Simulation summary

Within ωB97M-V/SMD//B3LYP-D4, the aqueous cleavage of the Si-O bond of Si(OH)2F-OSi(OH)3 (a cluster model of SiO2) by HF2⁻ (4 further explicit waters, etchant at 1 mol/L, associative path) (remark: this method missed its lab check; the vibrations don't confirm a saddle) is found to have an electronic energy of TS2 (Si-O bond cleavage and H transfer) relative to the separated reactants of -49.1 kJ/mol. Within DFT-r2SCAN, an O atom (bonded to 1 Ga and 2 Zn; 3.54 Å from the defect) at interstitial H (charge -1; as a hydroxyl; nearest metals Ga at 2.4 Å, Ga at 2.6 Å, Zn at 2.7 Å, Ga at 2.8 Å and Ga at 2.8 Å) in amorphous gallium zinc oxide with an atomic Ga:Zn ratio of 1:1 (remark: such values missed their lab check; a learned potential made the glass; metals trap two of the electrons) is found to have a ¹⁷O NMR quadrupolar coupling parameter C_Q of 5.10 MHz and an electric field gradient asymmetry parameter of 0.71. The reaction Bi (second layer) + Si (top layer) → Bi (top layer) + Si (second layer) (direct exchange between the top two layers; the two bonded atoms swap places directly, with no adatom or vacancy to help) on clean strained Si(001)-(2×1), ε∥ = +3.0% (2.51 nm² cell) was studied in rev-vdW-DF2//r2SCAN+rVV10 (remark: not checked against measurements; a bare dimer is flat rather than buckled in some state; on this stretched face a flat dimer may be lower), where its reaction energy to the product, at the best site found equals -1.26 eV. Within r2SCAN on HSE06 geometries, a pair made of a fluorine dopant on an oxygen site and a lanthanum dopant on a zirconium site in monoclinic zirconium dioxide (charge +1, spin 1/2, on the O site with 3 Zr at a mean 2.09 Å, about C1 symmetry, nucleus: O with 1 O at 2.10 Å and 4 Zr at 2.22 to 2.47 Å, 2.1 Å from the atom with the most spin) (remark: a lower, rearranged state exists) is found to have a ¹⁷O CQ of -6.66 MHz and a ∫(ρ↑ − ρ↓) dV over the atom's Voronoi cell of 0.434 electrons. Within rev-vdW-DF2, loss of the acetylacetonate ligand from Rh(acac)(CO)2* to give Rh(CO)2* + acac* on Rh(211) bearing 7.9 preadsorbed O per nm² (1.78 nm² cell, acac: acetylacetonate) (remark: this method missed its lab check on clean surfaces' barriers; the surface itself rearranges; DFT didn't follow the whole path) is found to have an ETS − EIS, with the adsorbed reactant as initial state of 0.73 eV and a transition-state energy relative to the gas-phase reactant of -0.83 eV. Within DFT-PBEsol, Ca-doped polar orthorhombic (Pca2_1) HfO2 with Ca on 3.12% of cation sites, compensating vacancies on 1.56% and uncompensated vacancies on 3.12% of the O sites (stress-free, one quasi-random Hf31CaO61 cell) (remark: not checked against measurements) is found to have a mean static dielectric constant at fixed strain of 22.5, an ε∞ (mean) of 5.49, a κ along the long axis a (static, fixed strain) of 20.1, a static relative permittivity εr along the b axis at constant strain of 24.1 and a clamped static relative permittivity along the polar axis c of 23.3. a regular As-As bond with added NH near the interface of Al2O3 on As-terminated GaAs(001) (1.0 Å into the GaAs from interface 1, the upper As-terminated (001) face of GaAs against Al2O3) was studied in DFT-HSE06 (remark: one site in one model; the defect moves or rebonds away from this site), where its net spin magnetic moment in charge state +1 equals 1 Bohr magnetons and its largest Hirshfeld atomic magnetic moment, on As, in charge state +1 equals 0.64 Bohr magnetons. Within rev-vdW-DF2//r2SCAN+rVV10, the etch step (*P)2(*PBr)InBr → the surface without it + InBr(g) (InBr leaving; once the site has reacted with 1 Br2) on bare InP(110) surface (1.47 nm² cell) (remark: not checked against measurements) is found to have a reaction energy with the separated products as the final state of 2.10 eV. the gas-phase oxygen transfer Rh(hfac)(CO)2 + N2O → RhO(hfac)(CO)2 + N2 (hfac: hexafluoroacetylacetonate) was studied in PBE0-D3(BJ) on a saddle from the learned potential OrbMol-v2 (remark: not checked against measurements; DFT didn't confirm this saddle; a far lower saddle may exist), where its electronic energy of the singlet transition state relative to the separated reactants equals 215.4 kJ/mol. diffusion of Zr along the coincidence interface between Ir(111) and Ti-terminated TiN(111) (matched at 16:13 surface cells, rotated by 13.9°, TiN strained by 0.8% and 0.8%) was studied in DFT-r2SCAN (remark: this method missed its lab check; an idealized interface; metastable, as the host can rebuild around the defect), where its activation energy for migration of the Zr–vacancy pair on Ir sites along [-101] equals 2.70 eV and its activation energy for migration of the Zr–vacancy pair on Ir sites along [1-21] equals 2.70 eV. A Zn atom (bonded to 4 O; 2.73 Å from the defect) at an O vacancy holding one H (charge -1; as H on metal; the missing O was bonded to 3 In and 1 Zn; nearest metals In at 1.7 Å, Zn at 1.7 Å, In at 2.1 Å, In at 2.5 Å and Ga at 3.6 Å) in glassy InGaZnO4 was studied in DFT-r2SCAN (remark: such values missed their lab check; a learned potential made the glass; it may ionize in a larger cell; metals trap two of the electrons, and in HSE06 such forms are almost never as stable as charge +1), where its ⁶⁷Zn quadrupole coupling C_Q (eQV_zz/h) equals 18.3 MHz and its electric field gradient asymmetry parameter equals 0.37. Within r2SCAN+rVV10, Zr/Al(100), single adatom at a close-packed step (remark: this method missed its lab check on barriers; the adatom is metastable, as it's lower once it enters or rearranges the surface; it may sink or react before it hops) is found to have a step-edge diffusion barrier (hopping along the step's foot) of 0.225 eV, a hopping barrier for interlayer transport down the step, measured from the upper-edge site of 1.755 eV and an energy barrier for an adatom at the upper step edge to descend by exchange with a step-edge atom of 0.136 eV. Within LAK with a full core hole on r2SCAN geometries, an O atom (of a hydroxyl; neighbours Ga at 1.89 Å (which has 5 O), Zn at 1.93 Å (4 O); H at 0.995 Å; 0.99 Å from the defect) at interstitial H (charge +1; as a hydroxyl; nearest metals Ga at 2.3 Å, Zn at 2.4 Å, Ga at 2.8 Å, In at 3.1 Å and Zn at 3.2 Å) in amorphous InGaZnO_x (In/Ga/Zn molar ratio 4/2/3) (remark: such values missed their lab check; a learned potential made the glass) is found to have an O K-edge absorption onset shift relative to the same atom without the defect of 1.37 eV and an E_centroid(with defect) − E_centroid(without defect) for the same atom's O K-edge absorption of 0.74 eV. An O atom (bonded to 3 Ga and 1 Zn at 1.83 to 2.13 Å) in amorphous Ga-Zn oxide (Ga:Zn = 5:1) (defect-free, quenched sample 6) was studied in DFT-r2SCAN (remark: such values missed their lab check; a learned potential made the glass), where its ¹⁷O NMR quadrupolar coupling parameter C_Q equals -2.22 MHz and its electric field gradient asymmetry parameter equals 0.64. Interstitial Al in BiSbTe3 [P2/m] (an ordered alloy) was studied in r2SCAN+rVV10 with HSE06 band edges (remark: an unsure finite-size correction; a lower state may be missing; spin-orbit coupling matters here, and is left out; this method missed its lab check), where its (3+/1+) CTL above the VBM equals 0.32 eV and its (3+/1+) CTL below the CBM equals 0.28 eV. B on Si's site next to Ti on Hf's site in HfSiO4 [I41/amd] (charge -1, C2v symmetry, local vibrational mode: the 2nd highest of 4, in a phonon gap) was studied in DFT-r2SCAN, where its mode kinetic energy fraction on O at 1.48 Å from the defect B atom (lower value of 2 such neighbors) equals 0.02 and its polar angle θ of the displacement relative to c (defect B) equals 1 deg. Within harmonic transition-state theory on optB88-vdW//rev-vdW-DF2, the reaction Mo((CH3)3CN)2Cl2* → Mo((CH3)3CN)Cl2* + (CH3)3CN* on Mo(110) precovered with 3.4 C2H5 per nm² (1.75 nm² cell) (remark: the same calculation in rev-vdW-DF2 missed its lab check on clean surfaces' barriers; may be too fast, as any rise to the separated fragments isn't counted) is found to have a log10 of the unblocked reaction probability per gas-surface encounter at 300 °C (no blocking by the layer) of 0.0. The etch step (*Ge)GeBr3 + HCl(g) → *GeH + GeBr3Cl(g) (HCl breaking the last Ge-Ge back bond; once the site has reacted with 2 Br2) on Br-Ge(100) surface (2×1, 1 Br on each dimer atom) (1.28 nm² cell) was studied in rev-vdW-DF2//r2SCAN+rVV10 (remark: r2SCAN+rVV10 missed its lab check on barriers; a barrierless path may exist; a higher saddle may lie on the way; includes the strain of a crowded layer; may include the relief of strain in an etched pit; other bonds change too; the saddle covers only a later part of the step; the saddle covers only part of the step), where its reverse activation energy relative to the adsorbed products equals 1.81 eV. Ti replacing Si near the interface of Si4O5N2 on Si(001) (3.1 Å into the Si from interface 1) was studied in TASK (remark: one site in one model; shallow levels aren't counted), where its stable charge state at the Si VBM equals 0.00 e and its equilibrium defect charge for the Fermi level at EC of Si equals -1 e. Ru substituting for Si at the coincidence interface of C54 TiSi2(001) with Ti-terminated TiN(111) (one solute atom per 1.38 nm², matched at 7:19 surface cells, rotated by 4.2°, TiN strained by -3.1% and -3.6%, with a the shortest axis and c the longest) was studied in DFT-r2SCAN (remark: this method missed its lab check; an idealized interface, with no sites tried inside the TiN; may depend strongly on the coverage; the host has moments that may be an artifact; the interface was relaxed in a higher electronic state; the conductor would break within itself first), where its Rice-Wang ΔW_sep per solute, solute retained on the cleaved TiSi2 surface (< 0 embrittling) equals 0.12 eV and its areal change in work of separation caused by the solute (negative if embrittling), solute on the TiSi2 fracture surface equals 0.01 J m⁻². The ligand transfer F* + B(CH3)3 → CH3* + BF(CH3)2, which hands CH3 to a top Al atom (originally bonded to 3 O and 3 F) on fluorinated alpha-Al2O3(0001), 15.3 F/nm² (1.37 nm² cell) was studied in RPBE//r2SCAN+rVV10 (remark: not checked against measurements; a surface atom is also pulled from its site; the product has a lower form), where its energy of the separated products relative to the separated reactants equals 1.75 eV and its ΔE_des of the gaseous product equals -0.09 eV. Within RPBE, silver (Ag) [Fm-3m] (in shear on (001) along [110], other stresses relaxed) (remark: not checked against measurements; in r2SCAN an instability sets in before the peak) is found to have a γ_eng at τ_peak of 21 %. Rh35Ti65 as a non-crystalline solid (melt-quenched) was studied in DFT-PBEsol (remark: a learned potential made the glass), where its minimum Rh–Rh interatomic distance equals 2.53 Å, its d_min(Rh–Ti) equals 2.31 Å and its minimum Ti–Ti interatomic distance equals 2.49 Å. O at a vacancy of Pd near Pd on Al's site in Pd2Al3 [P-3m1] (replacing one 1a Al atom) was studied in r2SCAN + defect scattering theory (remark: not checked against measurements; less reliable, as a host atom has left its site; probably only metastable against splitting into two defects), where its average residual resistivity per at.% over crystal directions, dilute limit equals 37.1 μΩ cm per at.%, its residual resistivity increase per at.% of defects along [100], dilute limit equals 30.4 μΩ cm per at.% and its c-axis residual resistivity per atomic percent in the dilute limit equals 50.6 μΩ cm per at.%.